Relaxed structures from a DFT study of the ligand transfer F* + SiCl(CH3)3 → Cl* + SiF(CH3)3, which hands Cl to a top Al atom (originally bonded to 5 F) on α-AlF3(01-12) at its fivefold site

They can include metastable forms and reference structures, such as a clean host or a free molecule. Learned potentials proposed many of the starting structures, and made any amorphous part.

A slab (Al48C3ClF144H9Si), relaxed in r2SCAN+rVV10 with the first 56 atoms held:
206
Lattice="13.872 0 0 0.5614 13.8607 0 0 0 27.5" pbc="T T F"
F 6.68 0.451 6
F 13.616 0.451 6.001
F 3.353 3.916 6
F 10.285 3.914 6.001
F 6.958 7.379 6.001
F 13.898 7.383 6
F 3.633 10.847 6
F 10.57 10.849 6
F 1.965 0.369 7.363
F 8.901 0.369 7.363
F 3.991 1.794 7.396
F 10.927 1.794 7.397
F 5.574 3.834 7.363
F 12.509 3.834 7.362
F 0.663 5.26 7.395
F 7.6 5.259 7.396
F 2.246 7.3 7.363
F 9.181 7.299 7.362
F 4.272 8.725 7.396
F 11.207 8.725 7.395
F 5.854 10.765 7.363
F 12.791 10.765 7.363
F 0.944 12.19 7.396
F 7.88 12.19 7.396
Al 0.153 0.141 7.579
Al 7.089 0.141 7.579
Al 3.762 3.606 7.579
Al 10.697 3.606 7.58
Al 0.434 7.072 7.579
Al 7.37 7.071 7.579
Al 4.042 10.536 7.579
Al 10.978 10.537 7.579
Al 3.605 0.18 7.966
Al 10.541 0.18 7.967
Al 0.277 3.646 7.966
Al 7.214 3.645 7.967
Al 3.886 7.111 7.966
Al 10.822 7.111 7.965
Al 0.559 10.576 7.966
Al 7.494 10.576 7.966
F 6.93 1.913 8.076
F 13.866 1.913 8.076
F 2.002 3.298 8.083
F 8.938 3.297 8.086
F 3.603 5.378 8.076
F 10.539 5.378 8.075
F 5.611 6.763 8.085
F 12.546 6.763 8.082
F 7.211 8.843 8.075
F 14.147 8.843 8.077
F 2.283 10.227 8.084
F 9.219 10.228 8.083
F 3.883 12.308 8.076
F 10.819 12.308 8.077
F 5.891 13.693 8.084
F 12.827 13.693 8.084
F 4.145 3.337 9.416
F 0.816 6.804 9.42
F 7.747 6.805 9.423
F 4.421 10.27 9.424
F 11.358 10.266 9.418
F 1.094 13.731 9.423
F 8.028 13.732 9.421
F 11.057 3.359 9.462
F 3.292 0.603 9.615
F 10.229 0.6 9.616
F 6.918 4.076 9.616
F 13.836 4.07 9.613
F 3.572 7.538 9.615
F 10.508 7.517 9.617
F 7.178 11.001 9.614
F 14.119 11.002 9.615
F 5.457 0.596 10.875
F 12.395 0.591 10.882
F 0.677 2.01 10.873
F 7.605 2.016 10.877
F 2.132 4.062 10.86
F 9.075 4.069 10.942
F 4.278 5.485 10.874
F 11.21 5.473 10.945
F 5.736 7.531 10.876
F 12.674 7.525 10.868
F 0.95 8.948 10.877
F 7.882 8.948 10.877
F 2.412 10.994 10.88
F 9.344 10.994 10.872
F 4.557 12.411 10.885
F 11.494 12.406 10.873
Al 0.274 0.277 11.14
Al 7.211 0.277 11.135
Al 3.882 3.743 11.128
Al 0.552 7.206 11.136
Al 7.488 7.208 11.138
Al 4.162 10.672 11.14
Al 11.098 10.67 11.131
Al 10.824 3.733 11.226
Al 3.743 0.281 11.35
Al 0.42 3.741 11.344
Al 7.356 3.747 11.349
Al 4.023 7.211 11.35
Al 0.697 10.675 11.35
Al 7.632 10.676 11.348
Al 10.681 0.272 11.353
Al 10.96 7.208 11.353
F 3.496 2.044 11.611
F 10.428 2.021 11.631
F 5.598 3.421 11.597
F 12.554 3.4 11.617
F 7.096 5.512 11.618
F 14.044 5.507 11.61
F 2.271 6.888 11.611
F 9.202 6.895 11.618
F 3.775 8.975 11.617
F 10.708 8.975 11.599
F 12.816 10.35 11.61
F 5.878 10.351 11.612
F 7.38 12.438 11.613
F 14.322 12.438 11.617
F 2.553 13.815 11.614
F 9.485 13.807 11.61
F 6.896 0.74 12.871
F 13.841 0.744 12.881
F 3.57 4.213 12.857
F 7.172 7.684 12.871
F 14.122 7.685 12.868
F 3.86 11.134 12.881
F 10.786 11.131 12.865
F 10.573 4.127 12.988
F 4.131 0.007 13.071
F 0.831 3.457 13.054
F 7.728 3.463 13.064
F 4.409 6.944 13.073
F 11.364 6.976 13.064
F 1.093 10.409 13.07
F 8.015 10.401 13.069
F 11.632 13.835 13.068
F 0.96 5.615 14.344
F 2.12 0.639 14.43
F 9.046 0.628 14.416
F 4.291 2.139 14.404
F 11.186 2.094 14.42
F 5.724 4.112 14.353
F 12.704 4.106 14.418
F 7.875 5.623 14.419
F 2.405 7.57 14.446
F 9.33 7.606 14.412
F 4.543 9.074 14.438
F 11.504 9.078 14.402
F 6.007 11.03 14.438
F 12.949 11.036 14.407
F 1.221 12.546 14.426
F 8.155 12.533 14.405
Al 0.373 0.427 14.531
Al 7.308 0.411 14.516
Al 3.991 3.877 14.498
Al 0.659 7.343 14.513
Al 7.594 7.359 14.513
Al 4.263 10.813 14.531
Al 11.205 10.805 14.509
Al 10.956 3.846 14.738
Al 3.886 0.4 14.91
Al 10.815 0.381 14.906
Al 0.577 3.877 14.884
Al 7.471 3.865 14.873
Al 4.167 7.319 14.92
Al 11.104 7.337 14.891
Al 0.833 10.795 14.909
Al 7.778 10.793 14.912
F 5.684 0.076 15.095
F 12.623 0.091 15.113
F 0.254 2.073 15.145
F 7.161 2.056 15.125
F 2.375 3.532 15.056
F 9.231 3.558 15.103
F 3.864 5.515 15.124
F 10.745 5.585 15.068
F 5.969 7.023 15.092
F 12.911 7.012 15.097
F 0.527 8.992 15.119
F 7.452 8.998 15.139
F 2.635 10.492 15.104
F 9.577 10.471 15.083
F 11.07 12.438 15.115
F 4.135 12.46 15.134
F 10.485 0.691 16.511
F 3.613 0.825 16.495
F 7.1 4.27 16.456
F 0.426 4.357 16.471
F 3.9 7.708 16.515
F 10.835 7.777 16.48
F 0.537 11.197 16.496
F 7.514 11.214 16.5
Cl 11.533 3.528 17.027
H 8.707 5.516 17.474
H 8.21 2.549 17.711
H 10.142 6.287 18.195
C 9.373 5.528 18.337
H 9.388 1.495 18.525
C 8.878 2.457 18.567
Si 10.082 3.851 18.628
H 8.767 5.806 19.205
H 8.261 2.493 19.47
H 11.991 4.544 20.03
C 11.223 3.772 20.084
H 11.714 2.8 20.152
H 10.651 3.925 21.004

A slab (Al48C3ClF144H9Si), relaxed in r2SCAN+rVV10 with the first 56 atoms held:
206
Lattice="13.872 0 0 0.5614 13.8607 0 0 0 27.5" pbc="T T F"
F 6.68 0.451 6
F 13.616 0.451 6.001
F 3.353 3.916 6
F 10.285 3.914 6.001
F 6.958 7.379 6.001
F 13.898 7.383 6
F 3.633 10.847 6
F 10.57 10.849 6
F 1.965 0.369 7.363
F 8.901 0.369 7.363
F 3.991 1.794 7.396
F 10.927 1.794 7.397
F 5.574 3.834 7.363
F 12.509 3.834 7.362
F 0.663 5.26 7.395
F 7.6 5.259 7.396
F 2.246 7.3 7.363
F 9.181 7.299 7.362
F 4.272 8.725 7.396
F 11.207 8.725 7.395
F 5.854 10.765 7.363
F 12.791 10.765 7.363
F 0.944 12.19 7.396
F 7.88 12.19 7.396
Al 0.153 0.141 7.579
Al 7.089 0.141 7.579
Al 3.762 3.606 7.579
Al 10.697 3.606 7.58
Al 0.434 7.072 7.579
Al 7.37 7.071 7.579
Al 4.042 10.536 7.579
Al 10.978 10.537 7.579
Al 3.605 0.18 7.966
Al 10.541 0.18 7.967
Al 0.277 3.646 7.966
Al 7.214 3.645 7.967
Al 3.886 7.111 7.966
Al 10.822 7.111 7.965
Al 0.559 10.576 7.966
Al 7.494 10.576 7.966
F 6.93 1.913 8.076
F 13.866 1.913 8.076
F 2.002 3.298 8.083
F 8.938 3.297 8.086
F 3.603 5.378 8.076
F 10.539 5.378 8.075
F 5.611 6.763 8.085
F 12.546 6.763 8.082
F 7.211 8.843 8.075
F 14.147 8.843 8.077
F 2.283 10.227 8.084
F 9.219 10.228 8.083
F 3.883 12.308 8.076
F 10.819 12.308 8.077
F 5.891 13.693 8.084
F 12.827 13.693 8.084
F 4.144 3.338 9.418
F 0.816 6.803 9.42
F 7.748 6.805 9.423
F 4.42 10.269 9.424
F 11.359 10.263 9.416
F 1.095 13.732 9.424
F 8.028 13.733 9.421
F 11.056 3.358 9.462
F 3.291 0.603 9.615
F 10.23 0.603 9.616
F 6.922 4.073 9.619
F 13.841 4.069 9.614
F 3.571 7.538 9.614
F 10.504 7.521 9.615
F 7.176 10.999 9.614
F 14.118 11.002 9.615
F 5.457 0.596 10.876
F 12.397 0.593 10.878
F 0.681 2.011 10.876
F 7.606 2.015 10.882
F 2.135 4.066 10.867
F 4.277 5.485 10.877
F 11.21 5.473 10.933
F 5.735 7.533 10.875
F 12.673 7.524 10.866
F 0.948 8.948 10.876
F 7.881 8.947 10.88
F 2.411 10.994 10.879
F 9.343 10.99 10.867
F 4.557 12.411 10.883
F 11.494 12.406 10.866
F 9.075 4.068 10.955
Al 0.275 0.278 11.141
Al 7.211 0.276 11.137
Al 3.882 3.743 11.132
Al 0.552 7.205 11.133
Al 7.487 7.207 11.138
Al 4.162 10.673 11.139
Al 11.097 10.67 11.127
Al 10.827 3.734 11.225
Al 3.743 0.281 11.349
Al 10.682 0.273 11.349
Al 0.423 3.742 11.348
Al 4.023 7.212 11.349
Al 10.958 7.206 11.345
Al 0.696 10.676 11.349
Al 7.632 10.676 11.347
Al 7.354 3.746 11.357
F 3.495 2.044 11.612
F 10.431 2.023 11.634
F 5.596 3.421 11.598
F 12.558 3.4 11.616
F 7.094 5.513 11.617
F 14.044 5.508 11.613
F 2.27 6.89 11.612
F 9.201 6.894 11.616
F 3.774 8.976 11.616
F 10.71 8.972 11.599
F 5.878 10.352 11.613
F 12.815 10.35 11.609
F 7.382 12.437 11.612
F 14.321 12.438 11.617
F 2.553 13.814 11.614
F 9.487 13.806 11.607
F 6.894 0.735 12.87
F 13.843 0.746 12.881
F 3.58 4.212 12.866
F 7.173 7.677 12.875
F 14.115 7.685 12.865
F 3.857 11.138 12.879
F 10.782 11.133 12.858
F 10.591 4.142 12.986
F 4.126 0.006 13.07
F 0.836 3.464 13.061
F 7.703 3.469 13.075
F 4.416 6.944 13.07
F 11.357 6.958 13.057
F 1.09 10.404 13.069
F 8.02 10.4 13.069
F 11.643 13.833 13.061
F 2.118 0.634 14.442
F 9.051 0.629 14.383
F 4.279 2.14 14.399
F 11.204 2.094 14.419
F 5.722 4.107 14.421
F 12.71 4.116 14.414
F 0.965 5.62 14.371
F 7.861 5.618 14.437
F 2.406 7.582 14.412
F 9.328 7.588 14.421
F 4.547 9.078 14.426
F 11.496 9.073 14.366
F 6.009 11.031 14.428
F 12.946 11.022 14.411
F 1.216 12.543 14.413
F 8.163 12.531 14.412
Al 0.37 0.424 14.532
Al 7.314 0.41 14.516
Al 3.987 3.878 14.512
Al 0.665 7.349 14.506
Al 7.585 7.351 14.519
Al 4.265 10.815 14.527
Al 11.201 10.801 14.5
Al 10.968 3.846 14.734
Al 3.89 0.4 14.91
Al 10.812 0.377 14.895
Al 0.573 3.876 14.894
Al 7.483 3.854 14.906
Al 4.161 7.327 14.911
Al 11.106 7.339 14.867
Al 0.835 10.797 14.907
Al 7.777 10.791 14.91
F 5.687 0.073 15.085
F 12.622 0.087 15.115
F 7.171 2.046 15.133
F 0.252 2.072 15.144
F 2.371 3.539 15.077
F 9.243 3.556 15.058
F 3.849 5.527 15.12
F 10.771 5.584 15.103
F 5.959 7.029 15.103
F 12.912 7.019 15.085
F 0.533 8.991 15.128
F 7.456 8.993 15.136
F 2.636 10.493 15.099
F 9.578 10.464 15.086
F 11.068 12.434 15.099
F 4.138 12.459 15.137
F 10.461 0.674 16.494
F 3.627 0.827 16.496
F 7.167 4.247 16.499
F 0.396 4.348 16.485
F 3.868 7.73 16.499
F 10.861 7.802 16.458
F 0.541 11.21 16.491
F 7.498 11.207 16.496
Cl 11.418 3.374 17.028
H 9.493 6.274 17.472
H 12.505 6.625 17.679
H 8.681 4.853 18.171
C 9.461 5.598 18.326
Si 11.114 4.836 18.62
H 13.492 5.445 18.563
C 12.549 5.99 18.563
H 9.197 6.198 19.203
H 12.512 6.645 19.439
H 10.341 2.953 20.012
C 11.137 3.696 20.08
H 12.09 3.173 20.167
H 10.985 4.274 20.996

A slab (Al48C3ClF144H9Si), relaxed in r2SCAN+rVV10 with the first 56 atoms held:
206
Lattice="13.872 0 0 0.5614 13.8607 0 0 0 27.5" pbc="T T F"
F 6.68 0.451 6
F 13.616 0.451 6.001
F 3.353 3.916 6
F 10.285 3.914 6.001
F 6.958 7.379 6.001
F 13.898 7.383 6
F 3.633 10.847 6
F 10.57 10.849 6
F 1.965 0.369 7.363
F 8.901 0.369 7.363
F 3.991 1.794 7.396
F 10.927 1.794 7.397
F 5.574 3.834 7.363
F 12.509 3.834 7.362
F 0.663 5.26 7.395
F 7.6 5.259 7.396
F 2.246 7.3 7.363
F 9.181 7.299 7.362
F 4.272 8.725 7.396
F 11.207 8.725 7.395
F 5.854 10.765 7.363
F 12.791 10.765 7.363
F 0.944 12.19 7.396
F 7.88 12.19 7.396
Al 0.153 0.141 7.579
Al 7.089 0.141 7.579
Al 3.762 3.606 7.579
Al 10.697 3.606 7.58
Al 0.434 7.072 7.579
Al 7.37 7.071 7.579
Al 4.042 10.536 7.579
Al 10.978 10.537 7.579
Al 3.605 0.18 7.966
Al 10.541 0.18 7.967
Al 0.277 3.646 7.966
Al 7.214 3.645 7.967
Al 3.886 7.111 7.966
Al 10.822 7.111 7.965
Al 0.559 10.576 7.966
Al 7.494 10.576 7.966
F 6.93 1.913 8.076
F 13.866 1.913 8.076
F 2.002 3.298 8.083
F 8.938 3.297 8.086
F 3.603 5.378 8.076
F 10.539 5.378 8.075
F 5.611 6.763 8.085
F 12.546 6.763 8.082
F 7.211 8.843 8.075
F 14.147 8.843 8.077
F 2.283 10.227 8.084
F 9.219 10.228 8.083
F 3.883 12.308 8.076
F 10.819 12.308 8.077
F 5.891 13.693 8.084
F 12.827 13.693 8.084
F 4.143 3.338 9.418
F 0.816 6.804 9.42
F 7.748 6.805 9.422
F 4.421 10.27 9.424
F 11.359 10.264 9.416
F 1.095 13.732 9.423
F 8.028 13.733 9.422
F 11.056 3.358 9.463
F 3.291 0.603 9.615
F 10.229 0.604 9.615
F 6.923 4.072 9.619
F 13.841 4.069 9.614
F 3.57 7.539 9.614
F 10.505 7.521 9.615
F 7.177 10.999 9.614
F 14.12 11.001 9.615
F 5.457 0.596 10.876
F 12.397 0.593 10.877
F 0.682 2.011 10.877
F 7.606 2.015 10.884
F 2.134 4.065 10.868
F 4.276 5.485 10.874
F 11.209 5.473 10.932
F 5.734 7.532 10.871
F 12.673 7.524 10.864
F 0.948 8.947 10.878
F 7.881 8.947 10.88
F 2.412 10.994 10.882
F 9.344 10.99 10.869
F 4.557 12.411 10.883
F 11.494 12.406 10.865
F 9.075 4.067 10.955
Al 0.275 0.278 11.14
Al 7.211 0.276 11.138
Al 3.883 3.743 11.131
Al 0.551 7.205 11.133
Al 7.486 7.207 11.137
Al 4.163 10.673 11.14
Al 11.098 10.67 11.127
Al 10.827 3.734 11.226
Al 3.744 0.281 11.35
Al 10.682 0.274 11.349
Al 0.423 3.742 11.348
Al 4.023 7.212 11.347
Al 10.958 7.206 11.344
Al 7.632 10.676 11.349
Al 7.354 3.745 11.358
Al 0.697 10.676 11.35
F 3.495 2.044 11.612
F 10.431 2.023 11.635
F 5.596 3.421 11.598
F 12.558 3.4 11.616
F 7.093 5.512 11.616
F 14.044 5.508 11.612
F 2.27 6.89 11.612
F 9.201 6.894 11.615
F 3.775 8.975 11.616
F 10.71 8.973 11.599
F 5.879 10.351 11.613
F 12.816 10.351 11.609
F 7.382 12.437 11.612
F 14.321 12.438 11.618
F 2.553 13.814 11.614
F 9.487 13.806 11.607
F 6.893 0.732 12.873
F 13.84 0.744 12.881
F 3.582 4.212 12.866
F 7.166 7.678 12.871
F 14.112 7.682 12.867
F 3.862 11.138 12.881
F 10.785 11.136 12.857
F 10.594 4.143 12.987
F 4.128 0.006 13.07
F 0.834 3.465 13.061
F 7.702 3.467 13.075
F 4.415 6.941 13.067
F 11.363 6.957 13.056
F 1.092 10.406 13.071
F 8.015 10.404 13.072
F 11.643 13.834 13.06
F 2.117 0.636 14.432
F 9.049 0.63 14.376
F 4.282 2.139 14.4
F 11.205 2.096 14.42
F 5.723 4.107 14.423
F 12.711 4.119 14.42
F 0.96 5.619 14.376
F 7.862 5.617 14.431
F 2.403 7.579 14.413
F 9.326 7.587 14.395
F 4.546 9.076 14.42
F 11.503 9.075 14.358
F 12.95 11.027 14.414
F 1.218 12.543 14.423
F 8.16 12.531 14.428
Al 0.369 0.424 14.531
Al 7.313 0.41 14.519
Al 3.989 3.878 14.511
Al 0.66 7.348 14.509
Al 7.585 7.349 14.513
Al 4.266 10.814 14.529
Al 11.205 10.802 14.498
F 6.011 11.028 14.451
Al 10.969 3.85 14.737
Al 3.886 0.401 14.909
Al 10.81 0.379 14.894
Al 0.574 3.873 14.896
Al 7.485 3.855 14.906
Al 4.16 7.326 14.909
Al 11.098 7.345 14.863
Al 0.837 10.796 14.911
Al 7.783 10.786 14.918
F 5.684 0.076 15.092
F 12.62 0.088 15.115
F 7.171 2.048 15.136
F 0.252 2.071 15.144
F 2.372 3.536 15.072
F 9.245 3.555 15.058
F 3.849 5.526 15.12
F 10.768 5.588 15.104
F 5.958 7.027 15.098
F 12.907 7.025 15.094
F 0.532 8.992 15.126
F 7.459 8.988 15.136
F 2.638 10.491 15.102
F 9.583 10.459 15.078
F 11.067 12.434 15.097
F 4.135 12.46 15.134
F 10.822 7.821 16.445
F 10.451 0.676 16.491
F 3.61 0.826 16.494
F 0.41 4.336 16.491
F 7.175 4.255 16.498
F 3.869 7.733 16.496
F 0.545 11.198 16.499
F 7.528 11.187 16.512
Cl 11.421 3.382 17.032
H 9.476 6.246 17.518
H 12.47 6.67 17.693
H 8.694 4.823 18.245
C 9.47 5.577 18.378
H 13.505 5.488 18.527
Si 11.137 4.836 18.638
C 12.551 6.015 18.559
H 9.218 6.182 19.255
H 12.525 6.648 19.451
H 10.438 2.934 20.048
H 12.186 3.189 20.148
C 11.22 3.692 20.093
H 11.085 4.266 21.013

A slab (Al48C3ClF144H9Si), relaxed in r2SCAN+rVV10 with the first 56 atoms held:
206
Lattice="13.872 0 0 0.5614 13.8607 0 0 0 27.5" pbc="T T F"
F 6.68 0.451 6
F 13.616 0.451 6.001
F 3.353 3.916 6
F 10.285 3.914 6.001
F 6.958 7.379 6.001
F 13.898 7.383 6
F 3.633 10.847 6
F 10.57 10.849 6
F 1.965 0.369 7.363
F 8.901 0.369 7.363
F 3.991 1.794 7.396
F 10.927 1.794 7.397
F 5.574 3.834 7.363
F 12.509 3.834 7.362
F 0.663 5.26 7.395
F 7.6 5.259 7.396
F 2.246 7.3 7.363
F 9.181 7.299 7.362
F 4.272 8.725 7.396
F 11.207 8.725 7.395
F 5.854 10.765 7.363
F 12.791 10.765 7.363
F 0.944 12.19 7.396
F 7.88 12.19 7.396
Al 0.153 0.141 7.579
Al 7.089 0.141 7.579
Al 3.762 3.606 7.579
Al 10.697 3.606 7.58
Al 0.434 7.072 7.579
Al 7.37 7.071 7.579
Al 4.042 10.536 7.579
Al 10.978 10.537 7.579
Al 3.605 0.18 7.966
Al 10.541 0.18 7.967
Al 0.277 3.646 7.966
Al 7.214 3.645 7.967
Al 3.886 7.111 7.966
Al 10.822 7.111 7.965
Al 0.559 10.576 7.966
Al 7.494 10.576 7.966
F 6.93 1.913 8.076
F 13.866 1.913 8.076
F 2.002 3.298 8.083
F 8.938 3.297 8.086
F 3.603 5.378 8.076
F 10.539 5.378 8.075
F 5.611 6.763 8.085
F 12.546 6.763 8.082
F 7.211 8.843 8.075
F 14.147 8.843 8.077
F 2.283 10.227 8.084
F 9.219 10.228 8.083
F 3.883 12.308 8.076
F 10.819 12.308 8.077
F 5.891 13.693 8.084
F 12.827 13.693 8.084
F 11.08 3.339 9.42
F 0.811 6.807 9.424
F 7.751 6.804 9.422
F 4.42 10.265 9.42
F 11.357 10.269 9.423
F 1.092 13.734 9.422
F 8.031 13.729 9.421
F 4.123 3.356 9.455
F 3.29 0.6 9.614
F 10.228 0.606 9.615
F 6.907 4.072 9.614
F 13.855 4.072 9.618
F 3.573 7.521 9.618
F 10.508 7.537 9.614
F 7.181 10.999 9.615
F 14.115 11 9.615
F 5.459 0.588 10.872
F 12.393 0.599 10.876
F 0.67 2.016 10.882
F 7.617 2.01 10.87
F 2.137 4.065 10.94
F 9.074 4.067 10.868
F 4.276 5.475 10.932
F 11.214 5.485 10.879
F 5.738 7.525 10.87
F 12.672 7.533 10.875
F 0.945 8.95 10.884
F 7.884 8.946 10.882
F 2.407 10.994 10.878
F 9.345 10.993 10.876
F 4.555 12.403 10.867
F 11.492 12.412 10.879
Al 0.275 0.279 11.137
Al 7.21 0.276 11.135
Al 10.82 3.744 11.136
Al 0.552 7.209 11.14
Al 7.487 7.204 11.137
Al 4.16 10.669 11.135
Al 11.097 10.674 11.137
Al 3.89 3.733 11.213
Al 3.745 0.27 11.345
Al 10.68 0.282 11.348
Al 7.361 3.74 11.345
Al 10.96 7.213 11.349
Al 7.632 10.674 11.349
Al 0.419 3.747 11.357
Al 4.024 7.207 11.354
Al 0.694 10.678 11.351
F 3.496 2.019 11.623
F 10.43 2.045 11.613
F 5.622 3.397 11.609
F 12.534 3.421 11.601
F 7.11 5.505 11.616
F 14.031 5.513 11.616
F 2.266 6.894 11.618
F 9.207 6.889 11.612
F 3.772 8.975 11.603
F 10.71 8.976 11.614
F 5.879 10.35 11.612
F 12.812 10.355 11.614
F 7.386 12.437 11.615
F 14.315 12.441 11.614
F 2.549 13.807 11.608
F 9.489 13.814 11.611
F 6.899 0.743 12.872
F 13.836 0.744 12.875
F 10.526 4.213 12.875
F 7.178 7.677 12.873
F 14.108 7.68 12.876
F 3.851 11.129 12.873
F 10.787 11.14 12.875
F 3.637 4.144 12.96
F 11.074 0.003 13.065
F 0.761 3.469 13.078
F 7.794 3.46 13.051
F 11.349 6.944 13.07
F 4.427 6.981 13.069
F 1.077 10.408 13.074
F 8.026 10.406 13.07
F 4.697 13.81 13.056
F 4.281 2.081 14.331
F 5.784 4.114 14.335
F 2.116 0.623 14.417
F 9.06 0.64 14.383
F 11.198 2.138 14.381
F 0.927 5.618 14.42
F 7.895 5.62 14.403
F 2.39 7.592 14.414
F 9.334 7.58 14.417
F 4.551 9.081 14.442
F 11.478 9.079 14.414
F 6.009 11.036 14.408
F 12.936 11.034 14.431
F 1.207 12.541 14.417
F 8.167 12.543 14.414
Al 0.373 0.419 14.521
Al 7.313 0.419 14.518
Al 10.919 3.883 14.526
F 12.659 4.093 14.47
Al 0.652 7.353 14.521
Al 7.591 7.352 14.518
Al 4.263 10.814 14.522
Al 11.195 10.814 14.522
Al 4.048 3.828 14.691
Al 3.892 0.394 14.879
Al 10.812 0.407 14.903
Al 0.568 3.86 14.913
Al 7.494 3.869 14.875
Al 4.158 7.323 14.9
Al 11.095 7.332 14.91
Al 0.832 10.795 14.916
Al 7.769 10.799 14.908
F 5.695 0.079 15.102
F 12.607 0.091 15.087
F 0.239 2.051 15.15
F 7.192 2.063 15.129
F 2.327 3.529 15.052
F 9.294 3.559 15.087
F 10.785 5.533 15.125
F 3.837 5.562 15.07
F 5.971 7.024 15.109
F 12.895 7.031 15.1
F 0.519 8.998 15.136
F 7.464 8.999 15.128
F 2.632 10.494 15.095
F 9.571 10.494 15.105
F 4.141 12.454 15.134
F 11.065 12.469 15.119
F 4.476 3.507 16.434
F 3.604 0.789 16.478
F 0.305 4.281 16.508
F 7.233 4.285 16.474
F 3.868 7.726 16.496
F 10.804 7.746 16.495
F 0.544 11.217 16.5
F 7.472 11.217 16.491
Cl 10.428 0.951 16.946
H 2.011 3.8 18.125
H 4.302 5.984 18.102
H 5.384 1.252 18.232
H 2.479 2.095 18.248
H 6.678 2.479 18.158
Si 4.465 3.52 18.162
H 5.982 5.437 18.252
C 5.707 2.231 18.589
C 2.721 3.105 18.579
C 4.957 5.246 18.571
H 5.828 2.172 19.674
H 2.582 3.152 19.663
H 4.902 5.397 19.653
